PuOsB4 in Cmmm, neutral B vacancy (site 3 of 3), 24-atom cell, from the pure elements / DFT-r2SCAN (remark: not the ground state; doubtful: it includes the strain energy of another functional's geometry) / formation energy 1.80 eV
tetragonal LaYBi(100) in P4/nmm, #129, film thickness 4.6 Å / HISS / theoretical band gap 0.00 eV
Sr2SbBr, (001) surface slab, approx. thickness: 10 Å, orientation: {100} (parent cubic basis), substitution: P for outermost Sb / DFT-r2SCAN / ionization potential 3.54 eV
rhombohedral In6AlP5Sb2 in R3m, #160, neutral In-site vacancy (V_In) (site 1 of 6), 42-atom simulation cell / DFT (LDA) (remark: doubtful: the moment doesn't fit the electron count, so bands are partly filled on this k-mesh) / theoretical gap between filled and empty levels 0.000 eV
Mg2ZrTiNi4Bi4 in I-4 / DFT-HSE06 / volume 19.3 Å³ per atom
orthorhombic MoSSe in Pnnm, #58, substitutional Br on the Se site (Br_Se), 1-in-8 replacement / DFT (LDA) (remark: doubtful) / net spin moment of the cell 0.169 μB / largest spin moment on one atom 0.031 μB
cubic MnRh2Ga(110) in Fm-3m, #225, film thickness 10.6 Å / DFT-r2SCAN / net magnetic moment 1.17 μB per atom
tetragonal V2MoRu in P4/mmm, #123, neutral vanadium-site vacancy (v_V), 32-atom cell, μ_i = μ_i(pure element) / DFT-r2SCAN / formation energy 3.39 eV
tetragonal RuSn2 in I4/mcm, #140 / DFT-r2SCAN / formation energy -0.10 eV per atom
monoclinic Rb2Na2ThO4 in C2/m, #12, neutral H at an interstitial site (H_i), 27-atom simulation cell / DFT-r2SCAN / largest shift of a host atom 0.445 Å
orthorhombic BaV2O6 in C222, #21, substitutional P on the O site (P_O) (site 1 of 5), 1-in-18 replacement / DFT-r2SCAN (remark: doubtful) / theoretical widest gap near the Fermi level 1.027 eV
orthorhombic MgHg2S3 in Cmc21, #36 / DFT-HSE06 / volume 24.8 Å³ per atom